DFT results

When F6FePd [R-3, no. 148] is calculated with SevenNet-l3i5 (machine-learned potential), the lowest q = 0 optical phonon frequency ν_opt (minus sign if imaginary) is 91.07 cm-1.

We ran LDA on CoHfIrSc [F-43m, no. 216] and found that its lowest q = 0 optical phonon frequency ν_opt (minus sign if imaginary) is 133.3 cm-1.

When C2IrU2 [I4/mmm, no. 139] is calculated with r2SCAN (remark: doubtful), the lowest q = 0 optical phonon frequency ν_opt (minus sign if imaginary) is 98.43 cm-1.

When Al4CaCuGe2 [R-3m, no. 166] is calculated with PET-OMat-S (machine-learned potential), the lowest q = 0 optical phonon frequency ν_opt (minus sign if imaginary) is 71.05 cm-1.

When Ac2HfN2S2 [I4/mmm] is calculated with PBEsol, the lowest q = 0 optical phonon frequency ν_opt (minus sign if imaginary) is 74.18 cm-1.

We ran MACE-MPA-0 (machine-learned potential) on BiCsLiTl [R3m, no. 160] and found that its lowest q = 0 optical phonon frequency ν_opt (minus sign if imaginary) is 41.57 cm-1.

When BaGa2Ir [Cmcm, no. 63] is calculated with SevenNet-0 (machine-learned potential) (remark: doubtful: it relaxed to a cell whose proportions differ from the given one's by over 8%), the lowest q = 0 optical phonon frequency ν_opt (minus sign if imaginary) is 39.38 cm-1.

We ran HSE06 on CoMnSnTi [F-43m, no. 216] and found that its lowest q = 0 optical phonon frequency ν_opt (minus sign if imaginary) is 235.2 cm-1.

We ran HSE06 on AgLi2Sr [Cmcm, no. 63] and found that its lowest q = 0 optical phonon frequency ν_opt (minus sign if imaginary) is 44.02 cm-1.

When AgAu2Co2Zn2 [C2/m, no. 12] is calculated with PET-OMat-S (machine-learned potential), the lowest q = 0 optical phonon frequency ν_opt (minus sign if imaginary) is 58.46 cm-1.

We ran rVV10 on C17H10FN3O2 [P-1, no. 2] (under 1.5 GPa) and found that its lowest q = 0 optical phonon frequency ν_opt (minus sign if imaginary) is 37.08 cm-1.

We ran LDA on At2Zn [I-42d, no. 122] (remark: doubtful: it relaxed to a cell whose proportions differ from the given one's by over 8%) and found that its lowest q = 0 optical phonon frequency ν_opt (minus sign if imaginary) is 32.45 cm-1.